NiAl (Pm-3m), V migration by the vacancy mechanism, on Ni's site, paired with a vacancy of Ni by r2SCAN meta-GGA → transition-state vanadium magnetic moment 2.01 μ_B, relaxation volume at the saddle point 9.8 Å³, minimum V-Al distance at the transition state 2.55 Å, minimum V-Ni distance at the transition state 2.82 Å
Ti2N (P4_2/mnm), vanadium diffusion via vacancies, substitutional on the Ti site, paired with V_Ti by r2SCAN meta-GGA → V magnetic moment in the lowest-energy configuration 0 μ_B, ΔV_rel (ground state) -5.8 Å³, minimum V-N distance in the ground state 2.02 Å
Ti2AlC (P63/mmc), V migration by the interstitial mechanism by r2SCAN meta-GGA → V magnetic moment in the lowest-energy configuration 2.06 μ_B, ΔV_rel (ground state) 11.7 Å³, minimum V-Al distance in the ground state 2.39 Å, minimum V-Ti distance in the ground state 2.61 Å
TiN (Fm-3m), vanadium incorporated on the Ti sublattice by optB86b-vdW on r2SCAN geometries → V magnetic moment 0 μ_B